HfCrRuAl (#216), +0.8% biaxial strain in the (111) plane by SevenNet-0 (machine-learned potential) -> volume per atom 15 Å³ per atom
LaY2ScP4 (#74), Imma order with 62% unlike pairs by GGA-PBEsol -> relative energy E_rel (reference: P2/m ordering) 11.77 meV/atom
TiCo4Cu (#216) by SevenNet-l3i5 (machine-learned potential) -> volume per atom 12 Å³ per atom
Hf8Si (I4/mmm) by r²SCAN -> volume per atom 21 Å³ per atom
HfTi2PdNi3P4 (#6), +2% biaxial strain in the (001) plane, other dimensions held by r²SCAN -> density of states within about 0.4 eV of the Fermi energy 0.359 states/eV per atom, energy relative to the unstrained structure 12.76 meV/atom, avg. in-plane stress (+ = tension) 6.848 GPa
Y3Ru2Zn4 (#12) by HSEsol -> volume per atom 19 Å³ per atom
In3Al3P5Sb (#156), +3% biaxial strain in the (10-10) plane, other dimensions held by r²SCAN -> density of states within about 0.4 eV of the Fermi energy 0.074 states/eV per atom, energy relative to the unstrained structure 21.51 meV/atom, avg. in-plane stress (+ = tension) 4.495 GPa
CrAu2 (#139), -1.2% uniaxial strain along [001] by LDA -> density of states within about 0.4 eV of the Fermi energy 0.740 states/eV per atom, largest local spin magnetic moment μ_spin 3.245 Bohr magnetons, magnetocrystalline anisotropy per atom (positive favours an easy axis over an easy plane) -0.018 meV/atom, K_MCA (> 0 for an easy axis) -0.180 MJ/m³, element-resolved orbital moment for the most magnetic element -0.045 Bohr magnetons, energy relative to the unstrained structure 1.324 meV/atom